{"formula": "CuCrW2O8", "sg": "C2/c", "xc": "r²SCAN+U", "d_NN(W–O) [Å]": 1.81, "d_NN(Cr–O) [Å]": 1.97, "d_NN(Cu–O) [Å]": 2.08}
{"formula": "In₆Pt₄Ba", "sg": "P6̄m2", "xc": "r²SCAN", "d_NN(Pt–In) [Å]": 2.73, "d_NN(Ba–In) [Å]": 3.48}
{"formula": "AgPd₂Ti", "sg": "P4/mmm", "xc": "r²SCAN", "d_NN(Ti–Pd) [Å]": 2.70, "d_NN(Pd–Ag) [Å]": 2.78}
{"formula": "UTe₂Br", "sg": "C2/m", "xc": "r²SCAN+rVV10", "d_NN(U–Br) [Å]": 2.89, "d_NN(U–Te) [Å]": 3.05}
{"formula": "Cs2TeI2Cl4", "sg": "I4/mmm", "xc": "r²SCAN+rVV10", "d_NN(Te–Cl) [Å]": 2.56, "d_NN(Te–I) [Å]": 2.93, "d_NN(Cs–Cl) [Å]": 3.80}
{"formula": "HgTlNa₂F₈", "sg": "P1̄", "xc": "r²SCAN", "d_NN(Hg–F) [Å]": 2.08, "d_NN(Tl–F) [Å]": 2.12, "d_NN(Na–F) [Å]": 2.31}
{"formula": "C10H18", "sg": "P21/c", "xc": "r²SCAN+rVV10", "d_NN(C–H) [Å]": 1.08}
{"formula": "RuWTa₁₄", "sg": "Cmmm", "xc": "r²SCAN", "d_NN(Ta–Ru) [Å]": 2.75, "d_NN(Ta–W) [Å]": 2.76, "Ta–Ta nearest-neighbor distance [Å]": 2.82}
{"formula": "Y₆As₅Te", "sg": "C2/m", "xc": "r²SCAN+rVV10", "d_NN(Y–As) [Å]": 2.81, "d_NN(Y–Te) [Å]": 3.05}
{"formula": "Au₁₇Ba₂", "sg": "R3̄m", "xc": "r²SCAN", "Au–Au nearest-neighbor distance [Å]": 2.79, "d_NN(Ba–Au) [Å]": 3.38}
{"formula": "AlPtScSi", "sg": "Cmc2₁", "xc": "r²SCAN", "d_NN(Pt–Si) [Å]": 2.47, "d_NN(Pt–Al) [Å]": 2.53, "d_NN(Sc–Pt) [Å]": 2.76}
{"formula": "Sr3PdGa2", "sg": "Pnma", "xc": "r²SCAN", "d_NN(Pd–Ga) [Å]": 2.57, "d_NN(Sr–Pd) [Å]": 3.18}